Calculated properties

Formula, Space group, Theory, Energy relative to the ordered I41/amd structure [meV/atom]
tetragonal NaBiS2 (sodium bismuth disulfide), P4/mmm, PET-MAD-S 1.6+D3(BJ) (machine-learned potential), 70.50